DFT results

crystal, system, theory, remark, energy barrier to diffusion E_diff [eV]
one additional N atom incorporated in an amorphous Ti42Si8N50 matrix, "in one cell, at the highest saddle of the easiest endless path, with nearby atoms N 1.39, Ti 2.02, Ti 2.02, Ti 2.13, Ti 2.17 Å away, without zero-point energy", PBEsol on rescaled r²SCAN geometries, "not checked against measurements; the glass itself settled at a site, which makes this unsure; a most stable site has a host atom moved to another place, and a lower one may have been missed; exchange with the host's own atoms wasn't searched, and may be easier; for H in metallic glasses such barriers are mostly above the measured ones; a learned potential made the glass", 3.23
an extra O atom in amorphous Ta4N5, "in one cell, at the highest saddle of the easiest endless path, with nearby atoms Ta 1.96, Ta 2.05, Ta 2.11, N 2.15 Å away, without zero-point energy", PBEsol on rescaled r²SCAN geometries, "not checked against measurements; a most stable site has a host atom moved to another place, and a lower one may have been missed; for H in metallic glasses such barriers are mostly above the measured ones; a learned potential made the glass", 3.11